RPBE predicts that H segregant at the Σ3 (111)[1-10] STGB in bcc W (one impurity atom per 0.70 nm²) (remark: only its sign in r2SCAN was checked against measurements) has a solute-induced change in the work of separation per solute atom in the Rice-Wang model, lowest-energy site on either fracture surface (negative = embrittling) of -0.49 eV.
r2SCAN predicts that Cu substituting for Si at the Σ11 (113)[1-10] symmetric tilt grain boundary in fluorite CoSi2 (one solute atom per 0.94 nm²) (remark: not checked against measurements) has a min E_seg vs. substitutional solute in bulk CoSi2 (E_seg < 0: segregation favored) of -1.27 eV.
r2SCAN predicts that Pt on Si's site at the perfect 60° dislocation in Si (space group Fd-3m) (Burgers vector 1/2⟨110⟩, line along ⟨110⟩, glide plane (111), core structure: glide set, with a 5/7 ring and its core atoms paired along the line, one defect per 15.4 Å of line) has a shortest interatomic distance from Pt in the bulk crystal (charge state 0) of 2.33 Å, a Löwdin charge of Pt in the bulk, charge state 0 of 0.39 e and a relaxation volume in the bulk, charge state 0 of -2.2 Å^3.
r2SCAN+rVV10//rev-vdW-DF2 gives Ti(CH3)(NH)Cl3 adsorbed on the N/Ti termination of TiN(100) (remark: the same calculation in rev-vdW-DF2 missed its lab check) a formation energy relative to Ti(s), CH4(g), HCl(g), NH3(g) and H2(g) of -7.09 eV.
r2SCAN+rVV10//rev-vdW-DF2 predicts that adsorbed Si2H6 + adsorbed Cl → adsorbed SiH3SiH2 + adsorbed HCl on Si-terminated NiSi2(111) (remark: not checked against measurements) has a reaction energy at infinite separation of the adsorbed species of 0.64 eV.
harmonic transition-state theory on optB88-vdW//rev-vdW-DF2 gives *Mo(NH)F3 → *MoF3 + *NH on β-Mo2N(001) (Mo/N-terminated) (remark: the same calculation in rev-vdW-DF2 missed its lab check on barriers) a log10 of the forward rate coefficient in s⁻¹ at 200 °C of -3.8, a log10 of the forward rate coefficient in s⁻¹ at 300 °C of -0.9, a log10 of the forward rate coefficient in s⁻¹ at 400 °C of 1.2 and a base-10 logarithm of the per-site reverse rate constant in s⁻¹ at 300 °C and unit coverages of 4.0.
r2SCAN gives wurtzite Al0.75Sc0.25N with Be on 8.33% of the cation sites and O on 8.33% of the anion sites (stress-free, one quasi-random Al32Sc12Be4N44O4 cell) a static dielectric constant perpendicular to c at fixed strain of 8.96 and an ε_zz (static, z ∥ c) at constant strain of 12.00.
RPBE//r2SCAN+rVV10 predicts that the etch step (*Ge)GeBr3 → *GeBr + GeBr2(g) (GeBr2 leaving; once the site has reacted with 2 Br2) on Ge(100)-(2×1):Br with one Br per dimer atom (1.28 nm² slab model) (remark: r2SCAN+rVV10 missed its lab check on desorption; includes the strain of a crowded layer; may include the relief of strain in an etched pit; other bonds change too) has a reaction energy ΔE with the products at infinite separation of -2.07 eV and an E_des of the gaseous product of -0.46 eV.
B2GP-PLYP-D3(BJ)//ωB97X-D3(BJ) predicts that the gas-phase ion-pair formation e⁻ + SiMeCl → SiMe⁺ + Cl⁻ + e⁻ (remark: not checked against measurements) has a thermodynamic threshold (T = 0 K) of 7.92 eV.
r2SCAN gives the (Si_Hf–H_i) defect complex in monoclinic HfO4Zr (space group Pc, No. 7) (polar orthorhombic phase, Hf and Zr in alternate (001) planes, charge +1, C1 symmetry, local vibrational mode: the highest of 2, mainly a stretch of O-H) (remark: the structure may be metastable in r2SCAN) a fraction of the mode's kinetic energy localized on the defect's H atom of 0.94 and a mode kinetic energy fraction on O at 0.98 Å from the defect's H of 0.06.
a collision-limit estimate on CCSD(T)//PBE0-D3(BJ) predicts that the gas-phase reaction Ge(tBu)Cl3 → GeCl3 + tBu (remark: not checked against measurements) has an upper-bound log10 k(p→∞) at 200 °C, with k in s⁻¹ of -14.7, an upper-bound log10 k(p→∞) at 300 °C, with k in s⁻¹ of -8.5 and an upper-bound log10 k(p→∞) at 400 °C, with k in s⁻¹ of -4.2.
LAK + Boltzmann transport with a constant relaxation time gives hexagonal CuSe (r²SCAN geometry) (remark: the same calculation in r2SCAN missed its lab check on Hall coefficients for a constant mean free path; so anisotropic that a polycrystal's value can lie far from the mean) an ordinary Hall coefficient for B ∥ a and ω_cτ ≪ 1 at 295 K (R_H < 0 for electrons) of 4.25 ×10⁻¹⁰ m³/C, a low-field ordinary Hall coeff. (295 K, B ∥ c, n-type negative) of 7.81 ×10⁻¹⁰ m³/C and an orientation-averaged normal Hall coefficient at 295 K (low field, negative for n-type conduction) of 5.44 ×10⁻¹⁰ m³/C.
ωB97M-V//ωB97X-D3(BJ) predicts that gaseous GaCl2(OSiH3) (name: dichloro(siloxo)gallium) (remark: not checked against measurements) has a first vertical ionization energy of 11.37 eV, a first adiabatic ionization energy of 10.34 eV, a vertical first electron affinity of 0.30 eV, an AEA of 1.80 eV and a VDE of the anion of 3.24 eV.
r2SCAN+rVV10//rev-vdW-DF2 gives the bond-breaking step that turns adsorbed HfCl4 into adsorbed HfCl3 plus chlorine adatom on Hf/N-terminated HfN(100) (remark: this method puts whole depositions too far uphill; the program warned about an electronic state) a reaction energy at infinite separation of the adsorbed species of 0.66 eV.
PBE0-D3(BJ)//ωB97X-D3(BJ) gives the gas-phase dissociative ionization e⁻ + Hhfac → CF3C(OH)CC(O)CF3 + H⁺ + 2 e⁻ (parent molecule: hexafluoroacetylacetone (enol)) a thermodynamic threshold (T = 0 K) of 18.58 eV.
PBEsol on r2SCAN+rVV10 geometries predicts that an MFM capacitor at 0 V (ferroelectric: tetragonal P4mm PbTiO3 (001), both electrodes: Pt (001)) (17 cation planes thick, ending in PbO, fcc Pt strained to fit the film, single domain, with Ba in place of all the outermost cations at its top interface, at the top electrode) (remark: the same calculation in r2SCAN+rVV10 missed its lab check; carriers spilled into the film in r2SCAN+rVV10, so barriers and fields reflect a pinned band edge, not the interface; an interface reacted; includes any change in the interface's bonding) has an n-type Schottky barrier for P away from the electrode relative to P toward it of 1.41 eV.